We ran r2SCAN+rVV10 on BH3 on Ir(111) with one fcc-hollow O per four surface Ir atoms in a (2×2) arrangement (associative (non-dissociative) adsorption at 0.98 nm⁻²) (remark: not checked against measurements; counts from the monomer, though the vapour can be largely dimers; at best metastable, as a reacted form is lower in r2SCAN+rVV10) and found that its adsorption energy E_ads (negative = exothermic) is -1.90 eV.
When Sc-substituted polar orthorhombic Hf0.5Zr0.5O2 with Sc on 12.5% of cation sites and 3.12% of the O sites vacant to compensate it ((001)-oriented film, ε = +2% (biaxial), one Hf14Zr14Sc4O62 special quasirandom structure, monodomain, x1 along the long cell axis, x3 along P referenced to fluorite) is calculated with DFT (PBEsol) (remark: not checked against measurements), the effective piezoelectric coefficient d33,f of a clamped film along the film normal is -4.78 pm/V.
We ran r2SCAN+rVV10 on P42/nmc tetragonal Hf0.5Zr0.5O2 containing 6.25% cerium on the metal sites (film constrained in plane to the (001) net of the polar phase, biaxially strained by -2%, own lowest-energy orientation, alloy modeled by one Hf15Zr15Ce2O64 SQS) (remark: this method missed its lab check) and found that its mean static dielectric constant at fixed strain is 40.8, its out-of-plane static permittivity at fixed strain, fourfold axis in plane is 53.6, its lowest principal static dielectric constant at constant strain is 19.5, its intermediate principal low-frequency dielectric constant at constant strain, ionic plus electronic is 49.1 and its highest principal static relative permittivity at constant strain is 53.7.
When diffusion of the Cu vacancy along the metastable form of the coincidence interface of Al-terminated θ-CuAl2(001) with N-terminated WC-type TaN(0001) (commensurate 3:15 interface supercell, rotated 15°, TaN strained 0.1%/-3.7%) is calculated with r2SCAN meta-GGA (remark: this method missed its lab check; an idealized interface; the clean interface may be only metastable; a lower structure may exist), the migration barrier E_m, [010] direction is 1.16 eV, the migration barrier E_m, [-100] direction is 1.16 eV, the lowest activation energy for migration along the boundary minus that in the bulk is 0.32 eV and the migration barrier in the easiest direction minus the bulk's, plus the segregation energy is -0.67 eV.
We ran HSE06 ΔSCF on r2SCAN geometries on interstitial Cl neighboring substitutional S (Cl_i–S_Si) in silicon (Si) (charge +1, atom: Cl with 1 Si at 2.05 Å and 1 S at 2.63 Å, part of the defect) (remark: such values missed their lab check, which had only other elements; one k-point can split like atoms by about 0.3 eV) and found that its Cl 2p BE shift referenced to the Cl_i defect with charge +1 is -1.22 eV.
We ran r2SCAN+rVV10 on the reaction Mo(CO)6 → MoC6O6(NH2)* (in which the surface's Si-N bond parts, with what it took from the surface in brackets) at a full inhibitor layer of CF3COOH (bound by CF3COOH + NH2* → C2O2F3* + NH3; 3.4 per nm²) on a-Si3N4 with 4.3 NH2/nm² and 4.3 NH/nm² (lateral cell area: 1.16 nm²) (remark: one patch of a glass that a learned potential made; the slab has a lower form) and found that its reacting O-Si distance at the transition state is 2.19 angstrom, its reacting C-N distance at the transition state is 1.49 angstrom and its reacting Si-N distance at the transition state is 1.92 angstrom.
We ran r2SCAN+rVV10//rev-vdW-DF2 on ligand dissociation on Al/Co-terminated CoAl(110) (*Al(CH3CH(CH2)CH3)(Cp) → *Al(Cp) + *CH3CH(CH2)CH3) (remark: this method puts whole depositions too far uphill; the program warned about an electronic state; the slab's lower magnetic state isn't used) and found that its Δ_rE for separately adsorbed species is 0.36 eV.
When monoclinic ZrO2 (P21/c) alloyed with Si and Ce at 6.25% and 6.25% of the metal sites, respectively (fully relaxed, single Zr28Si2Ce2O64 SQS) is calculated with DFT-LDA (remark: not checked against measurements; the monoclinic phase is strongly distorted), the smallest pseudocubic lattice constant is 5.103 angstrom, the intermediate pseudo-cubic cell parameter is 5.107 angstrom and the longest cell edge in the pseudocubic setting is 5.326 angstrom.
We ran r2SCAN meta-GGA on an O atom (bonded to 3 Ga; 3.53 Å from the defect) at interstitial H (charge -1; as a hydroxyl; nearest metals Ga at 2.0 Å, Ga at 2.5 Å, Ga at 2.5 Å, Ga at 3.1 Å and Ga at 3.7 Å) in Ga2O3 in the amorphous phase (remark: not checked against measurements; a learned potential made the glass; metals trap two of the electrons, and in HSE06 such forms are almost never as stable as charge +1; without the cell's charged background, about 0.2 eV higher per unit of positive charge; with the core hole its sign may differ) and found that its O 1s binding energy shift in the initial-state approximation, relative to the O mean in the pristine film is -0.76 eV and its initial-state O 1s core-level shift (CLS) from the same atom's binding energy in the pristine structure is -0.62 eV.
We ran DD-PBE0 on interstitial molecular O2 in amorphous In-Ga-Zn-O with In:Ga:Zn of 5:1:3 (averaged over sites bordering voids, Fermi level at the bottom of the conduction band, O2 gas as reference) (remark: a learned potential made the glass; not checked against measurements, and a related check on crystals missed; without dispersion) and found that its formation energy of the defect in the 0 charge state is 1.13 eV, its formation energy of the defect in the -1 charge state is 0.29 eV and its formation energy of the defect in the -2 charge state is -0.07 eV.
When the saddle point for B migration into the Mo(110) surface (B areal density 1.8 nm⁻², path endpoints: lowest-energy subsurface sites ≤ 2.15 Å and 2.15–4.3 Å deep) is calculated with rev-vdW-DF2, the max. host atom displacement is 1.46 angstrom and the elastic strain energy stored in the host lattice is 3.09 eV.
We ran r2SCAN+rVV10 on a B-on-Te substitution (B_Te) in 2H-molybdenum ditelluride (remark: this charge state isn't settled) and found that its closest boron–molybdenum distance, charge state +1 is 2.08 angstrom and its off-center displacement of B (charge state +1) is 1.15 angstrom.
When SiF2I2 adsorbed on Ru/Si-terminated CsCl-type RuSi(110) is calculated with detailed balance with unit sticking on optB88-vdW//rev-vdW-DF2 (remark: the same calculation in rev-vdW-DF2 missed its lab check on binding energies; an adsorbed state has a lower form, perhaps behind a barrier), the log10 k_des(200 °C) in s⁻¹ is 8.4, the log10 k_des(300 °C) in s⁻¹ is 9.9 and the log10 k_des(400 °C) in s⁻¹ is 10.8.
We ran r2SCAN meta-GGA on single-layer SnS with the SnS structure (+2% equibiaxial strain, relaxation seeded with a polar structure) (remark: not checked against measurements) and found that its theoretical E_g is 2.05 eV.
We ran ωB97M-V//ωB97X-D3(BJ) on the gas-phase dissociation Mo(NtBu)(NMe2)2⁻ → Mo(NtBu)(NMe2) + NMe2⁻ (remark: not checked against measurements) and found that its dissociation energy D_0 is 3.30 eV.
We ran scalar-relativistic CCSD(T) on the iridium–lead neutral-atom pair in isolation (CM-frame energies, classical scattering off the repulsive wall of the lowest electronic state found) (remark: not checked against measurements) and found that its transport cross-section σ_tr at E = 100 eV is 6.06 Å² and its transport cross-section σ_tr at E = 300 eV is 4.05 Å².
We ran DD-PBE0 on HSE06 geometries on interstitial F neighboring interstitial F (F_i–F_i) in 4H-silicon carbide (P6_3mc) (4H polytype, charge -1, spin 1/2, about Cs symmetry, nucleus: C with 3 Si at 1.81 to 1.86 Å, with the most spin) (remark: this charge is never the stable one) and found that its isotropic ¹³C hyperfine coupling constant is 75.0 MHz, its dipolar ¹³C hyperfine coupling constant T (A∥ = a_iso + 2T) is 68.4 MHz and its spin density integrated over the atom's Voronoi cell is 0.692 electrons.
We ran optB88-vdW//r2SCAN+rVV10 on the reaction MoCl5 → MoCl4* + Cl* at a full inhibitor layer of 2,2,6,6-tetramethyl-3,5-heptanedione (enol) (bound by Hthd → C11H19O2* + ½ H2; 1.3 per nm²), less one molecule per cell, on bare W(110) surface (lateral cell area: 1.48 nm²) (remark: not checked against measurements; an unconfirmed saddle) and found that its transition-state level, with the zero of energy at the separated reactants is -6.31 eV and its shift of the transition-state energy by the inhibitor, inhibited less uninhibited surface, each at its best site is -0.31 eV.
When an O atom (bonded to 3 In and 1 Zn; 2.65 Å from the defect) at interstitial H (charge +1; as a hydroxyl; nearest metals Zn at 2.4 Å, Zn at 2.4 Å, Zn at 2.4 Å, In at 2.5 Å and In at 2.7 Å) in indium zinc oxide (amorphous, 1 In per 3 Zn) is calculated with r2SCAN meta-GGA (remark: not checked against measurements; a learned potential made the glass; without the cell's charged background, about 0.2 eV higher per unit of positive charge; with the core hole its sign may differ), the O 1s binding energy shift in the initial-state approximation, relative to the O mean in the pristine film is 0.40 eV and the initial-state O 1s core-level shift (CLS) from the same atom's binding energy in the pristine structure is 0.10 eV.
We ran HSE06 hybrid DFT on O-site N in amorphous In-Zn mixed oxide ([In]:[Zn] = 5:1) (at an O position whose bonds measured 1.86 and 1.98 Å to Zn and 2.04 Å to In before the defect was introduced) (remark: a learned potential made the glass; not checked against measurements, and a related check on crystals missed; a single hole may be bound too weakly; one site in one model) and found that its effective U parameter (correlation energy) is 0.76 eV.
We ran RPBE on a Ta-on-Al substitution (Ta_Al) in CsCl-type ruthenium aluminide (remark: not checked against measurements) and found that its isotropic elastic dipole (positive for lattice expansion) is 6.2 eV.
We ran r2SCAN+rVV10//rev-vdW-DF2 on the reaction tmm* → CH2C(CH)CH2* + H* on Al-terminated θ-CuAl2(001) (tmm: trimethylenemethane) (remark: not checked against measurements; the surface itself rearranges) and found that its Δ_rE for separately adsorbed species is 0.96 eV.
We ran r2SCAN meta-GGA on an O atom (bonded to 1 In, 1 Ga and 1 Zn at 1.79 to 2.15 Å) in In-Ga-Zn oxide (amorphous, 1:2:1 metal atomic ratio) (melt-quench model no. 4, without defects) (remark: such values missed their lab check; a learned potential made the glass) and found that its NQCC C_Q for ¹⁷O is 5.58 MHz and its quadrupole asymmetry parameter η is 0.61.
When H adsorbed on Al(111) (hydrogen coverage of 2.0 nm⁻², most stable position) is calculated with rev-vdW-DF2, the max. host atom displacement is 0.12 angstrom and the elastic strain energy stored in the host lattice is 0.07 eV.